Simulation summary

## Sn2SiC(11-20) surface (R3m), 5.8 Å film
DFT (LDA) results
surface energy σ: 0.84 J/m^2

## TiMo2PtS8 (P3m1)
PBE+D3(BJ) results
cell length a: 3.228 angstrom
lattice parameter c: 23.53 angstrom

## Hf2PtNiGe2 (R3m), (11-20) surface, 4.2 Å film
DFT-PBEsol results
ionisation energy: 4.14 eV

## Ti2SiGe(100) surface (Pmn21), 3.7 Å film
rSCAN results
DOS within ~0.2 eV of EF: 0.727 states/eV per atom

## TiSb2 (I4/mcm), (101) surface, 10.8 Å film
DFT-PBE results
DOS within ~0.2 eV of EF: 0.624 states/eV per atom

## Sn3Pb3S5Se (Cm)
DFT (LDA) results
remark: doubtful: it includes the strain energy of another functional's geometry
ΔHf: -0.50 eV/atom

## low cristobalite (SiO2), (100) facet, 7.6 Å film
PBE+D3 results
surface energy σ: 0.88 J/m^2
experiment: SiO2 (amorphous): mean surface energy = 0.27 J/m² (surface enthalpy)

## InB3P2Sb2 (Pm)
DFT-PBE results
DOS within ~0.4 eV of EF: 0.280 states/eV per atom

## MoTiZr2Si4 (Pm)
DFT-PBEsol results
computed E_gap: 0.00 eV

## GaIn3Se4 (Pm)
PBE+D3(BJ) results
computed E_gap: 0.30 eV

## TaPO5 (C2/c)
DFT-r2SCAN results
cell length a: 7.450 angstrom
b lattice parameter: 7.378 angstrom
lattice parameter c: 7.422 angstrom
density ρ: 5.464 g/cm³
mean nearest-neighbor separation: 1.641 angstrom
interaxial angle β in the conventional cell: 119.6 degrees

## W2Si3C5 (R3m), substitutional In impurity at the Si site (In_Si) (site 2 of 3), 1 in 12
DFT-PBEsol results
substitutional energy: 3.21 eV